Calculated properties

SrBi2O6 in P-31m, no. 162; r2SCAN meta-GGA; frequency of the highest optical mode at q = 0 neglecting LO–TO splitting: 577 cm-1; strength of the most intense infrared absorption line normalised to the summed strength of all lines: 57 %; band strength A of the most intense infrared absorption: 3024 km/mol per formula unit; total IR intensity per unit volume: 36.99 km/mol per Å³; frequency of the most intense IR-active mode: 440 cm-1
SmCuSb2 (113) in P4/nmm, no. 129; r2SCAN meta-GGA; electron work function: 4.23 eV
CuMoO4-III; r2SCAN meta-GGA (remark: without LO-TO splitting); highest optical phonon frequency at Γ: 874 cm-1
Ca6Cr2N6H in R-3, no. 148; r2SCAN meta-GGA; formation energy: -1.09 eV per atom